First-principles data

DFT-r2SCAN run on UPt4B (P6/mmm) finished: theoretical energy band gap = 0.0 eV
WC run on ZrPdAg (I4mm) finished: theoretical energy band gap = 0.0 eV